First-principles data

Q: What does r²SCAN+rVV10 give for the reaction BH2* → BH* + H* (decomposition of an adsorbed fragment; the group's H moves to a surface Si atom that is three or more bonds from its site, and its B atom bonds to a surface Si atom that is two bonds from its site) at the two atoms of one dimer (Si-BH2 and Ge-H) on Si(001)-(2×1), bare except at the reaction site (2.36 nm² cell)?
A: The E_ZPE(TS) − E_ZPE(initial state) is -0.08 eV.

Task: estimate the r²SCAN+rVV10 result for the reaction Si2H6(g) + H* → SiH3* + SiH4(g) (exchange with a surface group; the molecule's Si atom gives one of its own H atoms to the leaving group, and takes the surface's) at a surface Si atom on H-covered Si0.75Ge0.25(001)-2×1, strained to the lattice of Si (−1.0%) (2.36 nm² cell) (remark: one random arrangement of the alloy).
Answer: zero-point energy correction to the activation energy from the adsorbed state -0.05 eV, ZPE correction to the transition state energy, referenced to the separated reactants -0.01 eV, ZPE(adsorbed state before reaction) − ZPE(separated reactants) 0.04 eV and difference in zero-point energy between the separated products and the separated reactants (products minus reactants) -0.01 eV